Computed values

1. SnCdPbTe3 (P3m1): DFT-r2SCAN lattice constant a 4.485 Å, lattice constant c 10.92 Å, density 7.166 g/cm³, mean distance to the nearest neighbour 3.132 Å, shortest distance from Pb to its first shell of neighbours 3.233 Å, longest distance from Pb to its first shell of neighbours 3.268 Å
2. GeBi2Te4 (R-3m), ε_[11-20] = -2.4%, uniaxial: r2SCAN+rVV10 lattice constant a 4.322 Å, lattice constant c 42.48 Å, density 7.367 g/cm³, mean distance to the nearest neighbour 3.009 Å, shortest distance from Bi to its first shell of neighbours 3.034 Å, longest distance from Bi to its first shell of neighbours 3.254 Å [lab value: unstrained GeBi2Te4 (hexagonal, R-3m): density 7.54 g/cm³ (experimental density); unstrained GeBi2Te4 (trigonal, R-3m): a = 4.323 Å]